Computed values

Crystal; Symmetry; Method; Result
Ca3Al5; Cmcm; r2SCAN; "electrons per atom (filled shells, Al 3p) 2.7; band centre from the Fermi level (filled shells, Al 3p) -2.32 eV"
Hf4Co2In3Ga2; P2/m; r2SCAN; states at the Fermi level 0.32 per eV per atom
Nb2MnIn; P4/mmm; r2SCAN; "elastic constant (C11) 262 GPa; elastic constant (C12) 65.6 GPa; elastic constant (C13) 90.4 GPa; elastic constant (C33) 205 GPa; elastic constant (C44) 100 GPa; elastic constant (C66) 15.9 GPa"
RbFeOsP2; I-4m2; HSE06; calculated band gap 0.00 eV
ScRh6P4; P-6; r2SCAN; "interband ε2 (0.5 eV) 43; interband ε2 (0.75 eV) 29; interband ε2 (1 eV) 26; interband ε2 (1.25 eV) 23; interband ε2 (1.5 eV) 21; interband ε2 (2 eV) 19"
Mn2ZnN; Cmcm; r2SCAN; volume 11.7 Å³ per atom
Hf4CuGaC2; P-6m2; r2SCAN; "interband ε2 (3 eV) 11; interband ε2 (5 eV) 7.9"
BaSrPtAl; R3m; r2SCAN+rVV10; "width of hyperbolic range 0.00 eV; mean interband ε2 from 800 to 2500 nm 31"